DFT results

formula & system & method & remark & result \\
\hline
β-Si3N4(0001) with 6.0 NH2 and 6.0 NH per nm², after replacing 6.0 NH2 per nm² by Br & reaction NH2(surface) + HBr(g) → Br(surface) + NH3(g), 1.50 nm² cell & rev-vdW-DF2//r2SCAN+rVV10 & not checked against measurements & average reaction energy from zero to this coverage -0.28 eV; average ΔE of reaction over the coverage range from 4.0 per nm² to the present coverage -0.15 eV \\
initially bare CoSi2(111), ending in a Si-Co-Si trilayer, after adsorbing 0.9 F per nm² & reaction 1/2 F2(g) → F(surface), 1.10 nm² cell & rev-vdW-DF2//r2SCAN+rVV10 & not checked against measurements & average reaction energy from zero to this coverage -3.76 eV \\
rearranged form of bare monoclinic HfO2(001), after adsorbing 11.4 HCl per nm² & reaction HCl(g) → HCl(surface, split or whole), 1.05 nm² cell & rev-vdW-DF2//r2SCAN+rVV10 & not checked against measurements; a rebuilt layer, which a real surface needn't reach & average reaction energy from zero to this coverage -1.15 eV; average ΔE of reaction over the coverage range from 8.5 per nm² to the present coverage -0.81 eV \\
Al(110) + 1.1 O/nm² (adsorbed on the bare surface) & reaction 1/2 O2(g) → O(surface), 0.90 nm² cell & RPBE//r2SCAN+rVV10 & r2SCAN+rVV10 missed its lab check & average reaction energy from zero to this coverage -3.58 eV \\
initially bare Ni(100), after adsorbing 8.3 N per nm² & reaction 1/2 N2(g) → N(surface), 0.96 nm² cell & RPBE//r2SCAN+rVV10 & r2SCAN+rVV10 missed its lab check; its electronic state is in doubt & average reaction energy from zero to this coverage -0.35 eV; average ΔE of reaction over the coverage range from 4.2 per nm² to the present coverage -0.13 eV \\
Cu(100) + 7.9 O/nm² (adsorbed on the bare surface) & reaction H2O(g) → O(surface) + H2(g), 1.01 nm² cell & r2SCAN+rVV10 & this method missed its lab check & average reaction energy from zero to this coverage 0.41 eV \\
Au(100) + 8.9 Br/nm² (adsorbed on the bare surface) & reaction Br(g) → Br(surface), 1.34 nm² cell & rev-vdW-DF2//r2SCAN+rVV10 & r2SCAN+rVV10 missed its lab check; a rebuilt layer, which a real surface needn't reach & average reaction energy from zero to this coverage -2.16 eV \\
Pt(111) + 30.0 H/nm² (adsorbed on the bare surface) & reaction 1/2 H2(g) → H(surface), 0.80 nm² cell & rev-vdW-DF2//r2SCAN+rVV10 & r2SCAN+rVV10 missed its lab check; a rebuilt layer, which a real surface needn't reach; r2SCAN+rVV10's magnetism here may be an artefact & average reaction energy from zero to this coverage -0.18 eV; average ΔE of reaction over the coverage range from 22.5 per nm² to the present coverage 0.10 eV \\